First-principles data

According to GGA-PBE, the (100) surface of TiMoSi<sub>2</sub> [No. 31] (5.9 Å thick film) has a γ<sub>surf</sub> of 1.89 J/m².